## amorphous SiO2 with 4.1 OH/nm², bis(ethylcyclopentadienyl)ruthenium adsorbed on a full inhibitor layer of (dimethylamino)trimethylsilane (bound by SiMe3(NMe2) + H* → SiC3H9* + C2H7N; 2.8 per nm²), 1.45 nm² cell
HSE06-D3(BJ)//r2SCAN+rVV10 results
remark: not checked against measurements; one patch of a glass that a learned potential made; the slab has a lower form
molecular adsorption energy (negative if bound): -0.69 eV

## noncrystalline Si3N4 having NH2 at 4.3 per nm² and NH at 4.3 per nm², plus the surface species produced by Mo(cht)(CO)3 → Mo(cht)(CO)2* + CO, H2 adsorbed, 1.16 nm² cell
rev-vdW-DF2//r2SCAN+rVV10 results
remark: not checked against measurements; one patch of a glass that a learned potential made; the slab has a lower form
molecular adsorption energy (negative if bound): -0.08 eV

## clean Mo(110), MoCl5 adsorbed on a full inhibitor layer of thiophene (bound by thiophene → C4H4S*; 2.6 per nm²), less one molecule per cell,, 1.54 nm² cell
r2SCAN+rVV10 results
remark: not checked against measurements
molecular adsorption energy (negative if bound): -4.36 eV

## Si0.5Ge0.5(100)-(2×1):H (1 H per dimer atom), PCl3 adsorbed, 1.22 nm² cell
optB88-vdW//r2SCAN+rVV10 results
remark: not checked against measurements; one random arrangement of the alloy
molecular adsorption energy (negative if bound): -0.44 eV

## amorphous HfO2 with 6.7 OH/nm², dimethylbis(methylcyclopentadienyl)hafnium adsorbed on a full inhibitor layer of aniline (bound by aniline + OH* → C6H6N* + H2O; 4.2 per nm²), 1.19 nm² cell
rev-vdW-DF2//r2SCAN+rVV10 results
remark: not checked against measurements; crowded by its periodic images; one patch of a glass that a learned potential made
molecular adsorption energy (negative if bound): -0.64 eV

## Si(100) (2×1) reconstructed surface with every dimer atom capped by one H, (2,4-dimethylpentadienyl)(ethylcyclopentadienyl)ruthenium adsorbed, 1.18 nm² cell
HSE06-D3(BJ)//r2SCAN+rVV10 results
remark: not checked against measurements; crowded by its periodic images
molecular adsorption energy (negative if bound): -0.79 eV

## clean W(110), Mo(CO)6 adsorbed on a full inhibitor layer of hexanethiol (bound by HexSH → C6H13S* + ½ H2; 6.1 per nm²), less one molecule per cell,, 1.48 nm² cell
optB88-vdW//r2SCAN+rVV10 results
remark: not checked against measurements; the reference layer relaxed to a lower form
molecular adsorption energy (negative if bound): -0.64 eV

## TiN(111), with a full layer of O in the places of the next N, and H on one O in three, Hf(NO3)4 adsorbed, 0.93 nm² cell
r2SCAN+rVV10 results
remark: not checked against measurements; includes a rearrangement of the surface
molecular adsorption energy (negative if bound): -1.91 eV